Crystal & Symmetry & Method & Remark & Net magnetic moment [μB per atom] \\
\hline
tetragonal ZnNa₂S₂ & P4₂/mcm, #132 & HSE06 hybrid DFT & - & 0.00 \\
cubic PtMn & Pm-3m, #221 & r2SCAN meta-GGA & - & 0.28 \\
monoclinic Sr₂CuP₂O₈ & C2/m, #12 & r2SCAN meta-GGA & - & 0.00 \\
RaTe2 & C2/c & DFT (PBEsol) & - & 0.00 \\
orthorhombic FeSe & Pnma, #62 & r2SCAN meta-GGA & - & 0.00 \\
orthorhombic Co₃Tl₈Cl₁₄ & Ima2, #46 & r2SCAN+U+rVV10 & - & 0.00 \\
monoclinic Sn₂Cu₂Th & P2₁/m, #11 & r2SCAN meta-GGA & - & 0.00 \\
monoclinic MnNi₂Se₄ & C2/m, #12 & r2SCAN+rVV10 & - & 0.29 \\
RbNbO3 & P-1 & r2SCAN meta-GGA & - & 0.00 \\
rhombohedral Tc₂MnBa₃O₉ & R-3m, #166 & PBE+U & - & 0.20 \\
triclinic Fe₃As₂O₁₀H₂ & P-1, #2 & r2SCAN+U & - & 0.00 \\
Rb2VCl4 & I4/mmm & r2SCAN+U & - & 0.00 \\
CaCN2 & Cmc21 & r2SCAN meta-GGA & - & 0.00 \\
MnPoBr6 & Fdd2 & r2SCAN+U+rVV10 & the magnetic order is undecided & 0.00 \\
monoclinic Sn₂PbBr₆ & C2/m, #12 & r2SCAN+rVV10 & - & 0.00 \\
rhombohedral Os₃FeZr₂ & R-3m, #166 & DFT (PBE) & - & 0.25 \\